First-principles data

| compound | system | method | remark | In 3d XPS binding energy shift vs. the mean over In atoms in the defect-free film [eV] |
|---|---|---|---|---|
| amorphous InGaZnO4 (cooled at 270 K/ps) | In atom (with a share of the trapped electrons; neighbours O at 2.12, 2.15, 2.26 and 2.54 Å; nearest metal Zn at 2.72 Å; 1.92 Å from the defect) at an O vacancy (charge 0; the missing O was bonded to 2 In and 1 Zn; nearest metals Zn at 1.7 Å, In at 1.9 Å, In at 2.4 Å, Zn at 2.9 Å and Zn at 3.1 Å) | LAK ΔSCF on r²SCAN geometries | not checked against measurements; a learned potential made the glass | -0.45 |